crystal	symmetry	system	method	result
Li2SOH2	Pmn2_1, #31	-	HSE06 hybrid DFT	cell volume per atom 11.1 Å3/atom
CuSnF6	P-1	-3% uniaxial strain along [010]	r2SCAN meta-GGA	maximum local spin moment 0.817 Bohr magnetons; E_strained − E_unstrained 1.100 meV atom⁻¹; uniaxial stress (tension positive) -0.913 GPa
Ba2CdIn2O6	C2/m, #12	-	r2SCAN meta-GGA	mean In-site bond distance (CN = 3) 1.993 angstrom
SrLaAg2Si2	P-3m1, #164	-	r2SCAN meta-GGA	ΔHf -0.51 eV/atom